Crystal & Case & Theory & Remark & A$_{iso}$(¹⁹⁵Pt) [MHz] \\
\hline
diamond cubic silicon & Se–Pt defect pair (SeSi–PtSi), charge 0, spin 1, about C3v symmetry, nucleus: Pt with 3 Si at 2.31 to 2.32 Å and 1 Se at 2.50 Å, part of the defect and with the most spin & DD-PBE0 on HSE06 geometries & transition-metal guests' couplings missed their lab check; the ground state is unsure; sensitive to the k-mesh; much of the isotropic part may be the PAW potential's error; rough, as it's sensitive to the k-mesh; the orbital term is left out, and may be large & -237 \\